* LiCeNH2 [Cmcm]: r²SCAN+rVV10 volumetric mass density 4.41 g cm⁻³, formation energy with respect to competing phases 77 meV atom⁻¹, atomization energy per atom 3.94 eV atom⁻¹
* Cs2CdO2 [No. 139]: r²SCAN+rVV10 atomic volume 27.4 Å^3/atom
* MgAl2 [No. 139]: phonons alone in PBEsol, at 300 K 300 K mean free path of conduction electrons 15.2 nm
* Zn2Ge2AsP3 [Fmm2]: r²SCAN+D4 electron effective mass for density of states calculations 0.19 m0, closest approach in energy of the next band to the lowest conduction band in the vicinity of the CBM 1.16 eV, minimum directional electron effective mass 0.13 m0, maximum directional electron effective mass 0.20 m0, energy of the next band above the CBM at the same k-point, relative to the CBM 1.28 eV, hole density-of-states effective mass 0.51 m0
* Ca2PtTe2Cl4 [No. 164]: DFT-r2SCAN (remark: or more) maximum directional electron effective mass 50 m0, largest principal effective mass of holes 50 m0
* PrPd2Si2 (104) surface [No. 139]: DFT-r2SCAN surface energy per unit area 1.40 J m⁻²
* RbAs [No. 19]: DFT-r2SCAN volumetric mass density 3.81 g cm⁻³, formation energy with respect to competing phases -18 meV atom⁻¹, atomization energy per atom 2.38 eV atom⁻¹
* CsLiCl2 [P4/nmm]: r²SCAN+rVV10, at 300 K with vibrations r2SCAN volume at 300 K including vibrational effects 28.72 Å^3/atom
* YNi3Zn2 [No. 191]: r²SCAN+rVV10 atomic volume 14.2 Å^3/atom
* NaTlO [No. 87]: r²SCAN+rVV10 atomic volume 20.3 Å^3/atom
* Mo2RuB2 [No. 127]: DFT-r2SCAN magnetic moment 0.00 μB per atom
* magnesium indium telluride [No. 82]: r²SCAN+rVV10 magnetic moment 0.00 μB per atom
* TiFe3 [No. 225]: phonons alone in PBEsol, with the spins held in order, at 300 K resistivity due to electron-phonon scattering at 300 K 21.56 μΩ-cm, phonon-limited electron mean free path at 300 K 6.7 nm
* Ca3Zn2Ga2 [Immm]: r²SCAN+rVV10 transport spin polarisation P_t (negative for minority spin) 0.0 %, RMS Fermi velocity v_F,rms 5.61 10⁵ m/s, ω_p,min over all directions 1.85 eV, ρλ 18.0 10⁻¹⁶ Ω m², product of bulk resistivity and mean free path along the most favourable axis 10.7 10⁻¹⁶ Ω m², resistivity–mean free path product along the least favorable axis 57.5 10⁻¹⁶ Ω m²
* LaMg2I7 [No. 11]: HSE06+D3 magnetic moment 0.00 μB per atom
* TiRh2As [No. 225]: DFT-PBEsol magnetic moment 0.00 μB per atom
* NbVO2Br4 [No. 5]: r²SCAN+rVV10 atomic volume 22.4 Å^3/atom
* LiAlTiO4 [No. 91]: at 0 K, r²SCAN maximum r_ij^S 0.34 pm/V, clamped Pockels figure of merit n³r maximised over direction 2.6 pm/V, maximum ratio of clamped n³r to the dielectric constant in the field direction 0.15 pm/V
* LiLaI2 [P-3m1]: DFT-r2SCAN electrical resistivity of a square nanowire 8 nm wide at 300 K (r2SCAN) 65.5 μΩ-cm
* LiMg2HgIn2 [No. 51]: DFT-r2SCAN formation energy from the elements -0.20 eV atom⁻¹
* BaY2Si3O10 [No. 123]: DFT-r2SCAN ion-clamped dielectric constant 3.75, lowest optical phonon frequency at Γ 68 cm-1, highest Γ-point phonon frequency including LO–TO splitting 1044 cm-1, mean wavenumber of the polar vibrational modes 119 cm-1
* strontium bromide iodide [No. 62]: r²SCAN+rVV10 ω_max(Γ) without LO-TO splitting 139 cm-1, frequency of the most intense Raman mode in the 120–400 cm⁻¹ range 130 cm-1, Raman scattering efficiency of the strongest peak in the 120–400 cm⁻¹ range 2.6 10⁻⁹ per cm and steradian, total Raman efficiency S_tot in the 120–400 cm⁻¹ window without LO lines 8.8 10⁻⁹ per cm and steradian, area of the most intense Raman band in the 120–400 cm⁻¹ range as a percentage of the full-spectrum area 10 %
* Li2MgTeBr2 [Cmc21]: r²SCAN+rVV10 atomic volume 27.9 Å^3/atom
* iodic acid [No. 19]: r²SCAN+D4 volumetric mass density 4.55 g cm⁻³, formation energy with respect to competing phases 3 meV atom⁻¹ [measured: density 4.63 g/cm³ (α)]
* TaNBr [No. 59], compare: mixture: PBEsol against the same mixture PBEsol energy relative to the mixture of competing phases 34 meV atom⁻¹
* aluminium phosphate [No. 20]: DFT-HSE06 calculated lowest direct bandgap 7.59 eV
* Sr3Au2Te2 [No. 166]: DFT-r2SCAN formation energy from the elements -1.47 eV atom⁻¹
* KSrAs [No. 194]: DFT-HSE06 magnetic moment 0.00 μB per atom
* FePSe [P21/c], temperature: 300: DFT-r2SCAN phonon mean free path at 50% cumulative lattice thermal conductivity at 300 K (BTE, r2SCAN) 86.9 nm
* Na2Ca(CO3)2 [No. 1]: DFT-PBEsol (remark: without LO-TO splitting) highest optical phonon frequency at Γ 1446 cm-1
* Pb2CdTeO6 [No. 148]: DFT-HSE06 calculated E_g 3.32 eV
* BaPbTi2O6 [No. 99], temperature: 300, bands: hse06, carriers: holes, doping: 19: r²SCAN's bands fitted to HSE06's (with spin-orbit coupling) E_CBM − E_VBM of the bands used (HSE06+SOC) 3.03 eV